ωB97X-D3(BJ) predicts that the reactant complex of the gas-phase abstraction Ni(tmeda)Cl2 + F → Ni(CH3N(CH2)CH2CH2N(CH3)CH3)Cl2 + HF (doublet; tmeda: tetramethylethylenediamine) (remark: spin-contaminated) has an entropy with respect to the infinitely separated reactants (298 K, 1 bar) of -153.6 J/(mol K), a r_Ni–F (extra reactant–reactant bond) of 1.81 angstrom, a Ni–F Mayer BO (additional inter-reactant bond) of 0.68, a sum of Hirshfeld charges on the atoms of the first reactant of 0.30 e and a N_α − N_β on the first reactant fragment of 0.99. PBEsol on r²SCAN geometries gives Nb on Hf's site in HfB2 (P6/mmm) (rich limits set by the pure elements or spontaneous vacancies, ignoring other compounds) (remark: not checked against measurements; may not be converged with the cell's size) a solution energy of Nb under Hf-rich conditions, relative to bulk Nb of 0.83 eV and a solution energy of Nb under B-rich conditions, relative to bulk Nb of -2.40 eV. PBEsol ΔSCF on r²SCAN+rVV10 geometries gives a C atom (in C5H12AlO; bonded to 3 H and C) of reacted AlMe2(OiPr) (split into C5H12AlO (on Ta) and H (on Ta)) on bare Ta(110) (coverage 0.81 per nm²) (remark: not checked against measurements; other products may be lower) a core-level C 1s binding-energy shift (relative to C bonded to 3 H and C in gaseous AlMe2(OiPr), after adding the adsorbate-free surface's work function) of -0.25 eV. transition-state theory on r²SCAN+rVV10 predicts that the reaction O-H* + AlMe3 → O-AlMe2* + CH4 (first ligand exchange) on TiN(111) where the next N layer is entirely O, one in three of which bears H (0.93 nm² surface cell) (remark: this method missed its lab check on barriers) has a log10 of the rate coefficient in s⁻¹ for crossing the barrier out of the adsorbed state at 100 °C of 11.6 and a log10 of the rate coefficient in s⁻¹ for crossing the barrier out of the adsorbed state at 200 °C of 12.0. r²SCAN ΔSCF predicts that a Ga atom (neighbours O at 1.80, 1.82, 1.84 and 1.85 Å; nearest metal In at 3.03 Å) in amorphous mixed oxide of indium, gallium and zinc in the atomic proportions 3:1:1 (sample 5, generated by quenching, no defect introduced) (remark: not checked against measurements; a learned potential made the glass) has a Ga 2p XPS binding energy shift vs. the mean over Ga atoms in the defect-free film of -0.05 eV. HSE06 on r²SCAN geometries gives an O atom (bonded to 2 In and 2 Zn; 3.52 Å from the defect) at an O vacancy holding one H (charge +1; as H on metal; the missing O was bonded to 3 In and 1 Zn; nearest metals In at 2.0 Å, Zn at 2.2 Å, In at 2.2 Å, In at 2.7 Å and Zn at 3.3 Å) in a-In-Zn-O (cation ratio In:Zn = 2:1) (remark: such values missed their lab check; a learned potential made the glass) a C_Q(¹⁷O) of 0.66 MHz. harmonic transition-state theory on r²SCAN+rVV10//rev-vdW-DF2 gives the HCl* → Cl* + H* step on Si-terminated NbSi2(10-12) carrying a preadsorbed chlorine density of 9.1 per nm² (surface cell area 1.53 nm²) (remark: the same calculation in rev-vdW-DF2 missed its lab check on clean surfaces' barriers; the surface itself rearranges; the layer rearranges into a higher form than its reference, and a lower one may exist; the layer rearranges into a lower form than its reference; the layer has a lower arrangement that the search missed; counts from the reactant's rearranged layer; the search may have missed a lower arrangement of the layer; may include a further rebuilding of the surface) a base-10 logarithm of the per-site reverse rate constant in s⁻¹ at 300 °C and unit coverages of -6.5. r²SCAN on PBEsol geometries predicts that randomly placed Pd atoms on Al sites in Al (Fm-3m) (12.0 per 100 lattice sites) has an approximate relative contribution of aluminum to the PDOS at E_F of 62 % and an approximate relative contribution of palladium to the PDOS at E_F of 38 %. r²SCAN+rVV10 predicts that the reaction Na-O + H2 → Na-H + H-O of one molecule with one Na-O bond in non-crystalline Na2Si2O5 (at one 2.34 Å bond picked for a low transition state and for a low product, with the attacked Na bonded to 4 O, and the leaving O to 1 Si and 3 Na at angles of 101°, 104° and 135° to the bond) (remark: not checked against measurements; a learned potential made the glass; the search is unsure in glasses with a metal) has a relative energy ΔE of the reactant complex (free gas + empty glass = 0) of -0.14 eV. PBEsol on HSE06 geometries predicts that C on Si's site next to F on C's site in 4H-SiC (P63mc) (4H polytype, charge +2, spin 1/2, on the hexagonal site of Si and the quasi-cubic site of C, about Cs symmetry, nucleus: Si with 4 C at 1.87 to 1.92 Å, 2.69 Å from the atom with the most spin, mean of 2 alike) has a net spin within the atom's Voronoi cell of 0.035 electrons. RPBE//r²SCAN+rVV10 predicts that the reaction O-AlEt2* + H2O → O-AlEt(OH)* + C2H6 (co-reactant's ligand exchange; following O-H* + AlEt3 → O-AlEt2* + C2H6; the grafted Al is bonded to two O of the surface) on hydroxylated monoclinic ZrO2(-111) surface bearing 4.5 bridging OH per nm² (1.33 nm² supercell) (remark: r2SCAN+rVV10 missed its lab check on barriers; a higher saddle may lie on the way; a lower path may exist; other bonds change too; the barrier may be largely the molecule's release from another site) has an E_a,rev (from adsorbed products) of 2.78 eV. transition-state theory on r²SCAN+rVV10 predicts that the reaction GeH4(g) + H* → GeH3* + H2(g) (exchange with a surface group; the molecule's H atom bonds to the surface group's H atom, and the rest of the molecule stays on the surface) at a surface Ga atom on hydrogen-terminated GaN(0001) surface (0.75 ML H coverage, 1.05 nm² surface cell) (remark: not checked against measurements) has a log₁₀ of the rate of crossing the barrier from the gas, per free site, in s⁻¹, at p = 1 Torr and T = 700 °C of 1.3, a log₁₀ of the rate of crossing the barrier from the gas, per free site, in s⁻¹, at p = 1 Torr and T = 900 °C of 1.7, a log₁₀ of the rate of crossing the barrier from the gas, per free site, in s⁻¹, at p = 1 Torr and T = 1100 °C of 2.0, a log10 of the rate coefficient in s⁻¹ for crossing the barrier out of the adsorbed state at 700 °C of 7.0, a log10 of the rate coefficient in s⁻¹ for crossing the barrier out of the adsorbed state at 900 °C of 7.8 and a log10 of the rate coefficient in s⁻¹ for crossing the barrier out of the adsorbed state at 1100 °C of 8.4. harmonic transition-state theory on r²SCAN+rVV10//rev-vdW-DF2 gives the reaction Al(CH3)2* → Al(CH3)* + CH3* on Al/Cu-terminated η2-CuAl(001) (axes b < c < a) (remark: the same calculation in rev-vdW-DF2 missed its lab check on barriers) a log10 of the forward rate constant in s⁻¹ at 200 °C of 8.4, a log10 of the forward rate constant in s⁻¹ at 300 °C of 9.3, a log10 of the forward rate constant in s⁻¹ at 400 °C of 9.9 and a base-10 logarithm of the per-site reverse rate constant in s⁻¹ at 300 °C and unit coverages of 8.7. r²SCAN+rVV10 predicts that the etch step (*O)2SiF2 + HF(g) → (*O)SiF3 + *OH (HF breaking the Si-O back bond; once the site has reacted with 2 HF) on bare α-quartz SiO2(0001) reconstructed into surface Si–O–Si bridges (1.44 nm² surface cell) (remark: not checked against measurements) has an initial-state adsorption energy E_ad (negative for binding) of -0.28 eV, an E_rxn (product minus isolated reactants) of -0.41 eV and a reaction energy ΔE at the best site identified (product minus isolated reactants) of -0.61 eV. r²SCAN+rVV10 on rescaled rev-vdW-DF2 geometries gives Zn in place of one Ru atom in the top plane of the Ru(10-11) surface (remark: the same calculation in rev-vdW-DF2 missed its lab check on pure metals) a substitutional energy of Zn at the Ru site (μ_Zn and μ_Ru from the pure solids) of -0.96 eV and a solute segregation energy (zero at the corresponding site 4.4 Å deep, negative where this site is more stable) of -1.39 eV. rev-vdW-DF2 gives the band of the rock of NH2 bonded to Si (one mode per cell) at the reacting site after the step N-H* + HfCl4 → N-HfCl3* + HCl on β-Si3N4(0001) with surface densities of 6.0 nm⁻² for NH2 and 6.0 nm⁻² for NH (cell area 1.5 nm²) (remark: such values missed their lab check in r2SCAN+rVV10; the product may have lower forms; less sure, as it couples to atoms that were held) a harmonic vibrational wavenumber ν̃ of 800 cm-1. PBEsol ΔSCF on r²SCAN+rVV10 geometries gives a C atom (in C4H12NSi; bonded to 3 H and Si) of reacted SiMe2(NMe2)2 (split into C4H12NSi (on Ta) and C2H6N (on Ta)) on bare θ-TaN(0001), ending in Ta (surface coverage 1.12 nm⁻²) (remark: not checked against measurements; the surface is metastable, as it has a lower form; other products may be lower; the hole is probably overscreened in this small cell) a work-function-corrected C 1s BE shift (adsorbate-free surface Φ added) relative to C bonded to 3 H and Si in gas-phase Me2Si(NMe2)2 of 0.00 eV. DD-PBE0 on HSE06 geometries gives Co at the Hf position in zircon-type HfSiO4 (charge -2, spin 3/2, about Cs symmetry, nucleus: O with 1 Si at 1.60 Å and 1 Hf at 2.04 Å, 2.39 Å from the atom with the most spin) an isotropic ¹⁷O hyperfine constant A_iso of -6.65 MHz, an anisotropic ¹⁷O hyperfine coupling constant b (A∥ = a + 2b) of -1.85 MHz, a C_Q(¹⁷O) of -3.39 MHz and a net spin within the atom's Voronoi cell of 0.022 electrons. HSE06 + one-dimensional multiphonon theory predicts that Tc at the Ti position in tetragonal SrTiO3 (#140) (spin magnetic moments of 0 and 1 μB in charge states +3 and +2, respectively) (remark: the carrier changes its orbital on the way; depends on the cell's size; may include a distortion of the host itself; other routes probably dominate; such values missed their lab check badly, and real capture can be far faster) has a σ_p(T = 300 K) for direct multiphonon capture of a hole at a defect of charge +2 of 2e-17 cm², a σ_p(T = 150 K) for direct multiphonon capture of a hole at a defect of charge +2 of 2.1e-17 cm², a σ_p(T = 450 K) for direct multiphonon capture of a hole at a defect of charge +2 of 1.9e-17 cm², a hole capture coefficient C_p at 300 K by direct multiphonon capture, initial charge state +2 of 1.3e-10 cm³/s and an activation energy of the hole capture cross section near 300 K for charge state +2 of 0.00 eV. r²SCAN ΔSCF predicts that a Zn atom (neighbours O at 1.99, 2.07, 2.11 and 2.49 Å; H at 1.72 Å; nearest metal Ga at 2.93 Å; 1.72 Å from the defect) at an O vacancy holding two H (charge +2; as one H on metal and a hydroxyl; the missing O was bonded to 1 In, 1 Ga and 1 Zn; nearest metals Ga at 2.1 Å, Zn at 2.2 Å, In at 2.7 Å, Ga at 2.8 Å and Zn at 3.1 Å) in amorphous mixed oxide of indium, gallium and zinc in the atomic proportions 1:4:1 (remark: not checked against measurements; a learned potential made the glass; without the cell's charged background, about 0.2 eV higher per unit of positive charge) has a Zn 2p XPS binding energy shift vs. the mean over Zn atoms in the defect-free film of 1.02 eV. r²SCAN predicts that F on O's site next to Ti on Hf's site in monoclinic HfO2 (P21/c) (on the O site with 3 Hf neighbours at a mean 2.08 Å, net spin 0 μB at charge +1 and 1 μB at charge 0, in a metastable form at charge 0) (remark: such barriers missed their lab check, and real ones can be far lower) has an activation barrier for capture of an electron at charge +1, Marcus model of 0.12 eV. r²SCAN with HSE06 band edges predicts that K in an interstitial position in Al7BN8 (#8) (ordered phase of the alloy, optimal growth conditions for incorporation, K chemical potential 0 eV relative to its elemental reference) (remark: a lower state may be missing; not checked against measurements) has a formation energy E_f of the defect with charge +1 for a Fermi level at the top of the valence band of 2.92 eV and an E_form (E_F at midgap) of 5.46 eV. HSE06 on r²SCAN geometries gives an O atom (bonded to 2 Ga and 1 Zn; 3.22 Å from the defect) at an O vacancy holding one H (charge +1; as H on metal; the missing O was bonded to 2 Ga and 1 Zn; nearest metals Ga at 1.8 Å, Zn at 2.1 Å, Ga at 2.7 Å, Ga at 3.6 Å and Ga at 3.6 Å) in amorphous Ga-Zn oxide (Ga:Zn = 2:1) (remark: such values missed their lab check; a learned potential made the glass) a C_Q(¹⁷O) of 4.40 MHz. r²SCAN on HSE06 geometries predicts that Co at the Si position in Si2N2O (#36) (charge -1, spin 2, about C1 symmetry, nucleus: Co with 1 O at 1.79 Å and 3 N at 1.88 Å, part of the defect and with the most spin) (remark: not checked against measurements) has a quadrupolar coupling constant C_Q of ⁵⁹Co of 157 MHz.